Calculated properties

| Compound | Symmetry | Case | Theory | Formation energy [eV atom⁻¹] | measured |
|---|---|---|---|---|---|
| Y0.875Ca0.125TiO3 | Pnma | random alloy | r²SCAN+U | -3.6 | - |
| Zn(VxAl1−x)2O4 (x = 0.875) | #88 | random alloy | r²SCAN+U | -2.4 | - |
| ScxY1−xAl3 (x = 0.75) | #221 | random alloy | DFT-r2SCAN | -0.5 | - |
| CaSn0.625Zr0.375O3 | Pnma | random alloy | DFT-r2SCAN | -2.9 | - |
| Sr2CuSi | R3m | - | r²SCAN+rVV10 | -0.3 | - |
| NbSeS | #194 | random alloy | r²SCAN+rVV10 | -1.1 | - |
| CuAl0.5Rh0.5O2 | R-3m | random alloy | DFT-r2SCAN | -1.5 | - |
| La0.5Y0.5AgSb2 | P4/nmm | random alloy | r²SCAN+rVV10 | -0.8 | - |
| FeH10C8O12 | #2 | - | r²SCAN+U+rVV10 | -0.9 | - |
| BaCoSn | P4/nmm | - | r²SCAN+rVV10 | -0.3 | - |
| Cu2Hg0.25Mn0.75SiSe4 | #31 | random alloy | DFT-r2SCAN | -0.5 | - |
| hexagonal Ge2Sb2Te5 | P-3m1 | - | r²SCAN+rVV10 | -0.1 | formation enthalpy = -96.16 kJ/mol, or -0.1107 eV/atom (layered tetradymite-like, 298 K, silver-saturated, extrapolated from 455-505 K, EMF of galvanic cells) |